Computed values

Task: estimate the DFT-PBEsol result for Cu diffusion along the Al(111)/Ti-terminated TiN(111) coincidence interface (matched at 13:12 surface cells, rotated by 16.1°, TiN strained by -1.7% and -1.7%) (remark: the same calculation in r2SCAN missed its lab check; an idealized interface).
Answer: Em(Cu_Al–V_Al) along [-101] 0.53 eV, Em(Cu_Al–V_Al) along [1-21] 0.53 eV, Cu interstitial(cy) migration barrier along [-101] 0.68 eV and Cu interstitial(cy) migration barrier along [1-21] 0.68 eV